At the TM level, ScHf2Ir3 in P4/mmm shows a D(E) averaged from about 0.2 eV below to about 0.2 eV above E_F of 0.588 states/eV per atom.
According to rSCAN, hexagonal NbSc2B6 in P6/mmm has a D(E) averaged from about 0.2 eV below to about 0.2 eV above E_F of 0.171 states/eV per atom.
According to r2SCAN+SOC, trigonal Mo4W3Nb2 in P-3m1 (ε_biax = -0.5% in the (0001) plane) has a D(E) averaged from about 0.2 eV below to about 0.2 eV above E_F of 0.422 states/eV per atom.
At the PBEsol level, cubic GaFe2Mn in Fm-3m (in the MnFe2Si lattice) shows a D(E) averaged from about 0.2 eV below to about 0.2 eV above E_F of 0.384 states/eV per atom, an average Fermi velocity of 1.650 10⁵ m/s, a spin polarization around the Fermi energy of 72.35 % and a largest local spin magnetic moment μ_spin of 2.171 μ_B.
At the LDA+SOC level, tetragonal PdRuHf2 in P4/mmm shows a D(E) averaged from about 0.2 eV below to about 0.2 eV above E_F of 0.735 states/eV per atom and an average Fermi velocity of 4.450 10⁵ m/s.
At the HSE12 level, Ga5As2Sb3 in R-3m shows a D(E) averaged from about 0.2 eV below to about 0.2 eV above E_F of 0.355 states/eV per atom.
According to PBEsol, rhombohedral TiGa3InSb5 in R3m has a D(E) averaged from about 0.2 eV below to about 0.2 eV above E_F of 0.412 states/eV per atom, a spin polarization around the Fermi energy of 82.95 % and a largest local spin magnetic moment μ_spin of 0.813 μ_B.
At the r2SCAN+SOC level, orthorhombic copper germanium telluride in Imm2 (uniaxially strained by -2.25% along [001]) shows a D(E) averaged from about 0.2 eV below to about 0.2 eV above E_F of 0.151 states/eV per atom, a ΔE vs. the undeformed cell of 1.615 meV atom⁻¹ and a σ_uniaxial (tensile > 0) of -0.870 GPa.
At the rev-vdW-DF2 level, ZrNbV4 in F-43m shows a D(E) averaged from about 0.2 eV below to about 0.2 eV above E_F of 1.731 states/eV per atom.
According to PBEsol, cubic Cu3Sc in Fm-3m (in the ScZn3 lattice) has a D(E) averaged from about 0.2 eV below to about 0.2 eV above E_F of 0.669 states/eV per atom and an average Fermi velocity of 5.135 10⁵ m/s.
According to r2SCAN-L, trigonal NbTaN in P31m has a D(E) averaged from about 0.2 eV below to about 0.2 eV above E_F of 0.371 states/eV per atom.
According to WC, SrLaAg2Ga2 in P-3m1 (+2.4% uniaxial strain along [11-20]) has a D(E) averaged from about 0.2 eV below to about 0.2 eV above E_F of 0.905 states/eV per atom.